(010)-oriented orthorhombic AlRuLu2 surface (space group Amm2, #38)
functional: r²SCAN
E_surf: 1.2 J m⁻²

rhombohedral CaMnB2O6 (space group R-3, #148)
functional: r²SCAN
formation energy from the elements: -2.6 eV/atom

cubic ordered In0.75Al1.25O3 (space group Ia-3d, #230)
functional: r²SCAN
atomic volume: 10 Å³ per atom

Zr3Pd2InN (space group Fd-3m)
functional: PBEsol, with faces that a learned potential relaxed and DFT didn't
E_f (5 nm NP, from slabs relaxed by MLIP, not DFT): -0.789 eV/atom

Cs2Mg3HfSe6 (space group P21/c)
functional: r²SCAN+rVV10
calculated density: 4.76 g/cm3
energy relative to competing phases: 35 meV atom⁻¹
cohesive energy (E_coh): 4.01 eV/atom

orthorhombic CuSrO2 (space group Cmcm, #63)
functional: r²SCAN+U+rVV10
modulus of rigidity (G): 49 GPa
tensile modulus: 127 GPa

Mg4ON2 (space group Fd-3m)
functional: HSE06
calculated direct gap Eg^dir: 1.40 eV

monoclinic AlAgGe2Se4 (space group P2_1/c, #14)
functional: HSE06
calculated direct gap Eg^dir: 2.37 eV
calculated band gap including spin-orbit coupling: 2.14 eV

PdAu6In (space group I4/mmm), (114) surface
functional: r²SCAN
E_surf: 0.9 J m⁻²

trigonal Bi2ZrLu (space group P-3m1, #164)
functional: r²SCAN+rVV10
bulk modulus B0: 75 GPa

(001)-oriented orthorhombic PtBa2 surface (space group Pnma, #62)
functional: r²SCAN
remark: perhaps lowered by a distortion
E_surf: 0.3 J m⁻²

(331)-oriented cubic AlGa6As4Te4 surface (space group F-43m, #216)
functional: r²SCAN+rVV10
E_surf: 0.6 J m⁻²

(001)-oriented tetragonal WTi4Ge5Sb5 surface (space group P4/n, #85)
functional: r²SCAN
E_surf: 0.9 J m⁻²

orthorhombic RhAsSe (space group Pna2_1, #33)
functional: HSE06
calculated direct gap Eg^dir: 1.59 eV
calculated band gap including spin-orbit coupling: 1.34 eV

monoclinic Mn2GeSi4O12 (space group C2, #5)
functional: r²SCAN+U+rVV10
modulus of rigidity (G): 65 GPa
tensile modulus: 165 GPa

(11-1)-oriented monoclinic Ca3Ba2Si2N6 surface (space group C2/m, #12)
functional: r²SCAN
E_surf: 0.7 J m⁻²

cubic GaZr6Mg (space group Fm-3m, #225)
functional: r²SCAN
calculated density: 6.22 g/cm3
cohesive energy (E_coh): 4.99 eV/atom
D(EF): 0.903 per eV per atom

(011)-oriented orthorhombic Cu6Mg6Ca surface (space group Immm, #71)
functional: r²SCAN
remark: on the CaCu2 side of (011), with the saddle 0.01 eV below the gas
dissociative adsorption barrier of gas-phase NH3 (r2SCAN): 0.00 eV

NbAs (space group I41md), (001) surface
functional: r²SCAN+rVV10
E_surf: 2.4 J m⁻²

tetragonal Fe13O20 (space group I4_1/a, #88)
functional: r²SCAN+U
atomic volume: 11 Å³ per atom

monoclinic HgCu2GeTe4 (space group P2_1/m, #11)
functional: r²SCAN+rVV10
bulk modulus B0: 35 GPa

cubic Ga5Sc3O12 (space group Ia-3d, #230)
functional: r²SCAN
modulus of rigidity (G): 86 GPa
tensile modulus: 223 GPa

monoclinic ReI3 (space group C2/m, #12)
functional: r²SCAN+rVV10
calculated density: 6.30 g/cm3
energy relative to competing phases: 10 meV atom⁻¹
cohesive energy (E_coh): 3.15 eV/atom
measured: ReI3 (phase not stated): density 6.37 g/cm³

MgSc8(SH)6Se2S8 (space group C2)
functional: r²SCAN
high-frequency dielectric constant ε∞ (r2SCAN): 5.25